## LiHV<sub>2</sub>O<sub>6</sub> [R3]
DFT (PBE) results
remark: doubtful
hole eff. mass (directional harmonic avg.): 3.117 m₀

## ordered In<sub>0.25</sub>Ga<sub>0.75</sub>Se [Cm], uniaxial [100] strain of +2.25%
PBE+D3 results
hole eff. mass (directional harmonic avg.): 0.230 m₀

## bixbyite In2O3 [Ia-3], -3% biaxial strain in the (001) plane
r2SCAN meta-GGA results
remark: doubtful
hole eff. mass (directional harmonic avg.): 3.165 m₀

## Ga<sub>2</sub>AlB<sub>3</sub>N<sub>6</sub> [Amm2]
optB88-vdW results
remark: doubtful
hole eff. mass (directional harmonic avg.): 0.845 m₀

## ScCu3Al2O6 [C2/m]
DFT (PBE) results
remark: doubtful
hole eff. mass (directional harmonic avg.): 4.045 m₀

## SnGeSi<sub>2</sub>O<sub>8</sub> [Imm2], uniaxial [010] strain of +0.5%
rSCAN results
hole eff. mass (directional harmonic avg.): 1.386 m₀

## ordered Sn<sub>0.5</sub>Si<sub>0.5</sub>O<sub>2</sub> [P2<sub>1</sub>], pressurized to 4.5 GPa
RPBE+D3 results
remark: doubtful
hole eff. mass (directional harmonic avg.): 6.848 m₀

## zinc-blende HfC [F-43m]
DFT (PBEsol) results
remark: doubtful: the gap is so narrow that the bands may be inverted
hole eff. mass (directional harmonic avg.): 0.729 m₀

## Mg<sub>3</sub>SeTe<sub>2</sub> [Imm2]
DFT (PBEsol) results
remark: doubtful
hole eff. mass (directional harmonic avg.): 0.750 m₀

## Sn<sub>3</sub>PO<sub>4</sub>F<sub>3</sub> [R3], (0001) in-plane biaxial strain of +1%
revTPSS results
remark: doubtful
hole eff. mass (directional harmonic avg.): 4.641 m₀

## CrO [P4<sub>2</sub>/mmc]
SCAN results
remark: doubtful
hole eff. mass (directional harmonic avg.): 1.339 m₀

## H<sub>2</sub>SeO<sub>4</sub> [P2<sub>1</sub>2<sub>1</sub>2<sub>1</sub>], +1% [010] uniaxial strain, lateral dimensions fixed
rev-vdW-DF2 results
remark: doubtful
hole eff. mass (directional harmonic avg.): 4.890 m₀

## Mg<sub>8</sub>S<sub>4</sub>Te<sub>3</sub>Se [P3m1]
DFT (PBE) results
remark: doubtful
hole eff. mass (directional harmonic avg.): 0.503 m₀

## In<sub>3</sub>Al<sub>4</sub>P<sub>3</sub>As<sub>4</sub> [R3m]
DFT (PBEsol) results
hole eff. mass (directional harmonic avg.): 0.228 m₀

## KNa<sub>2</sub>SbBr<sub>6</sub> [P4/m]
DFT (PBE) results
remark: doubtful
hole eff. mass (directional harmonic avg.): 0.480 m₀

## NaNbSeS [P-6m2], -0.75% uniaxial strain along [0001]
PBE+rVV10L results
hole eff. mass (directional harmonic avg.): 0.663 m₀